[r2SCAN] stishovite (SiO2) (P42/mnm), (110) surface, 5.9 Å film: average nearest-neighbor distance = 1.694 angstrom, extent of the slab's atomic coordinates along the surface normal = 5.487 angstrom, minimum interatomic distance = 1.654 angstrom
[PBE] hexagonal FeSe (P63/mmc), (10-10) surface, 6.6 Å film: average nearest-neighbor distance = 2.407 angstrom, extent of the slab's atomic coordinates along the surface normal = 5.752 angstrom, minimum interatomic distance = 2.268 angstrom
[PBE] Nb₂GeSe (100) (Imm2, orthorhombic), 5.2 Å slab: average nearest-neighbor distance = 2.573 angstrom, extent of the slab's atomic coordinates along the surface normal = 3.416 angstrom, minimum interatomic distance = 2.448 angstrom
[PBE+D3(BJ)] germanium monophosphide (C2/m, monoclinic), atomically thin sheet, number of layers: 1: average nearest-neighbor distance = 2.351 angstrom, thickness between the outermost atoms = 4.962 angstrom, cell parameter a = 3.630 angstrom, cell parameter along the b axis = 21.16 angstrom
[PBEsol] Ti2Mo2CN (Imm2), (100) surface, 4.2 Å film: average nearest-neighbor distance = 2.027 angstrom, extent of the slab's atomic coordinates along the surface normal = 2.573 angstrom, minimum interatomic distance = 1.964 angstrom
[r2SCAN+D3(BJ)] magnesium tin oxide (MgSn₃O₄) (I4mm, tetragonal), atomically thin sheet, number of layers: 1: average nearest-neighbor distance = 2.066 angstrom, thickness between the outermost atoms = 2.286 angstrom, cell parameter a = 5.387 angstrom
[LDA] Ge₅Si₂C (112̄0) (P3m1, trigonal), 5.6 Å slab: average nearest-neighbor distance = 2.206 angstrom, extent of the slab's atomic coordinates along the surface normal = 4.721 angstrom, minimum interatomic distance = 1.521 angstrom
[PBE+D3(BJ)] ordered FeS₀.₅Te₀.₅ (P2₁/m, monoclinic), atomically thin sheet, number of layers: 1 (remark: doubtful): average nearest-neighbor distance = 2.268 angstrom, thickness between the outermost atoms = 3.639 angstrom, cell parameter a = 3.639 angstrom, cell parameter along the b axis = 7.186 angstrom